TlAsTeO6 in P312 by AFQMC on the volume (with the RPA's size correction and r2SCAN's curve) => V_AFQMC 15.29 Å³/atom, bulk modulus from auxiliary-field quantum Monte Carlo 54 GPa
zinc fluoroborate (Zn(BF4)2) in P-3 by AFQMC on the volume (with the RPA's size correction and r2SCAN+rVV10's curve) => V_AFQMC 12.07 Å³/atom